TASK gives interstitial H near the Si(110)/SiO2 interface (7.5 Å into Si from interface 2, 2 Si bonds at q = +1, 1 Si bonds at q = -1) (remark: one site in one model; the same calculation in HSE06 missed its lab check) an energy of the +1/-1 charge transition level above the valence-band maximum of silicon of 0.62 eV.